Simulation summary

At the DFT-r2SCAN level, As1 Fe1 Ni2 O6 [R3, #146] shows a largest on-site spin moment of 1.633 μB. At the DFT-PBEsol level, lanthanum ruthenium aluminum oxide (La2RuAlO6) [P4/mmm, #123] (remark: doubtful) shows a largest on-site spin moment of 0.262 μB. According to PBE+U, cesium rubidium iron oxide (CsRb2FeO3) [C2/m, #12] has a largest on-site spin moment of 4.130 μB. At the DFT-PBE level, vanadium osmium germanide (VOsGe) [Cm, #8] shows a largest on-site spin moment of 1.330 μB. At the DFT-PBEsol level, calcium scandium iron oxide (CaSc2FeO6) [R-3, #148] (in the unit cell of CaLa2FeO6) shows a largest on-site spin moment of 1.752 μB. At the LDA (VWN) level, titanium cobalt silicide (Ti2CoSi) [F-43m, #216] shows a largest on-site spin moment of 1.306 μB. According to RPBE, hafnium niobium titanium oxide (HfNbTi2O8) [Pm, #6] (shear strain of +1.2% between the [100] and [010] directions) has a largest on-site spin moment of 0.297 μB. According to HSEsol, Li2CoMn3O8 [R3m] has a largest on-site spin moment of 2.945 μB.